Q: What does r²SCAN+U give for CoGaNbO6 (P212121)?
A: The density ρ is 5.07 g/cm3 and the E_compound − E_competing phases is 183 meV atom⁻¹.

Task: estimate the r²SCAN+U result for SrCoO2F (P21).
Answer: density ρ 4.46 g/cm3 and E_compound − E_competing phases 133 meV atom⁻¹

Task: estimate the DFT-r2SCAN result for BeB2O4 (Pna21).
Answer: density ρ 3.18 g/cm3

Task: estimate the DFT-r2SCAN result for TaCr2Al (Fm-3m).
Answer: density ρ 8.95 g/cm3, cohesive energy 4.72 eV/atom and DOS at the Fermi level 0.40 per eV per atom

Task: estimate the DFT-r2SCAN result for 3C-germanium carbide.
Answer: density ρ 5.90 g/cm3 and cohesive energy 5.38 eV/atom

Task: estimate the DFT-r2SCAN result for ruthenium tetroxide (I-43m).
Answer: density ρ 3.05 g/cm3 and cohesive energy 4.20 eV/atom
When RuO4 (monoclinic, C2/c) is measured, the density is 3.29 g/cm³ (298 K).

Q: What does r²SCAN+rVV10 give for TiIr2O7 (C2/c)?
A: The density ρ is 8.64 g/cm3, the E_compound − E_competing phases is 66 meV atom⁻¹, the cohesive energy is 5.55 eV/atom and the DOS at the Fermi level is 0.21 per eV per atom.

Task: estimate the r²SCAN+rVV10 result for MoS (R-3m).
Answer: density ρ 5.94 g/cm3, E_compound − E_competing phases 235 meV atom⁻¹, cohesive energy 5.05 eV/atom and DOS at the Fermi level 0.68 per eV per atom

Q: What does r²SCAN+rVV10 give for NiCu2GeP4 (Pmn21)?
A: The density ρ is 5.20 g/cm3, the E_compound − E_competing phases is 157 meV atom⁻¹, the cohesive energy is 4.02 eV/atom and the DOS at the Fermi level is 0.27 per eV per atom.

Q: What does DFT-r2SCAN give for W2CoB2 (P4/mbm)?
A: The density ρ is 14.52 g/cm3, the E_compound − E_competing phases is 102 meV atom⁻¹, the cohesive energy is 6.93 eV/atom and the DOS at the Fermi level is 0.52 per eV per atom.

Task: estimate the DFT-r2SCAN result for MgNiAl5 (P2/m).
Answer: density ρ 3.18 g/cm3, E_compound − E_competing phases 33 meV atom⁻¹, cohesive energy 3.68 eV/atom and DOS at the Fermi level 0.32 per eV per atom

Q: What does r²SCAN+rVV10 give for CuP3 (P-4m2) (no spin)?
A: The density ρ is 3.81 g/cm3, the cohesive energy is 3.70 eV/atom and the DOS at the Fermi level is 0.339 per eV per atom.